Calculations on La2 N8 Na4 Re1 Tc1 (C2, #5) with DFT-PBEsol yield an average distance d_avg from Re to the 4 nearest atoms of 1.831 Å and an average distance d_avg from Tc to the 4 nearest atoms of 1.804 Å.